r2SCAN+rVV10 run on orthorhombic Cr₂SnSe₅ in Cmc2₁, #36 finished: ΔEf = -0.68 eV per atom
r2SCAN+rVV10 run on Cu3Au6Ge3SiP5 in Pc, no spin finished: ΔEf = -0.05 eV per atom
r2SCAN+rVV10 run on (111̄)-oriented triclinic CuAl₃Te₅ surface in P1, #1 finished: E_surf = 0.55 J m⁻²
r²SCAN run on NiIr2 in Immm finished: shear modulus μ = 170 GPa, Young's modulus of elasticity = 435 GPa
r²SCAN run on monoclinic Zn₃WO₆ in C2/c, #15 finished: ΔEf = -1.88 eV per atom
r²SCAN run on Sr3PtTe4 in Pmn21 finished: cell volume per atom = 33.8 Å³/atom
HSE run on hexagonal TiVO₂ in P6̄, #174 finished: total magnetic moment per atom = 0.25 μ_B/atom
r2SCAN+rVV10 run on Ni4Bi2S in P-1 finished: cell volume per atom = 17.2 Å³/atom
r²SCAN run on cubic Ti₃WN₆ in Ia3̄, #206 finished: ΔEf = -1.23 eV per atom
r2SCAN+U run on orthorhombic CsV₂F₆ in Imma, #74 finished: compression modulus = 55 GPa
r2SCAN+U run on tetragonal V₄O₅ in I4/m, #87 finished: compression modulus = 185 GPa
r²SCAN run on tetragonal Fe₂BiO in I4₁/amd, #141 finished: maximum on-site magnetic moment = 2.88 μB, saturation magnetisation μ_0M_s = 0.00 T, Fermi-level spin polarization magnitude = 0.00 %, energy gain of the FM state over the most stable alternative spin configuration = -88 meV per magnetic atom